Task: estimate the PBEsol result for trigonal F6InNaTi in P312, #149.
Answer: static dielectric constant 12.4

Q: What does HSE06 give for monoclinic Ag2Au2Ga in C2/c, #15?
A: The volume is 17.3 Å³/atom.

Task: estimate the PET-OMat-S+D3(BJ) (machine-learned potential) result for trigonal S6Sn2Zr in P-31m, #162 (P-31m order with 33% unlike pairs).
Answer: formation energy -0.89 eV/atom

Q: What does HSE06 give for rhombohedral NaO2Sc in R-3m, #166 (remark: doubtful)?
A: The hole mass (harmonic mean over directions) is 0.972 m_e.

Task: estimate the r2SCAN+rVV10 result for trigonal Ba3FeNb2O9 in P-3m1, #164.
Answer: density of states within about 0.4 eV of the Fermi level 0.126 states/eV per atom, spin polarisation near the Fermi level -97.91 % and largest spin moment on one atom 3.701 μB

Q: What does rev-vdW-DF2 give for trigonal Mo2Se8Sn in P-3m1, #164?
A: The density of states within about 0.4 eV of the Fermi level is 0.515 states/eV per atom.

Q: What does SevenNet-l3i5 (machine-learned potential) give for rhombohedral Sc2SeSi in R-3m, #166?
A: The volume is 20.5 Å³/atom.

Q: What does GFN1-xTB (tight binding) give for orthorhombic C3Si2 in Imm2, #44 (at 3 GPa)?
A: The density of states within about 0.2 eV of the Fermi level is 0.195 states/eV per atom.